At the OFR2 level, Ge1 La1 Zr1 (space group No. 129) shows a volume of 24.9 A^3/atom.
At the r2SCAN level, Ag2 Ga1 In1 Se4 (space group No. 121) shows a volume of 26.4 A^3/atom.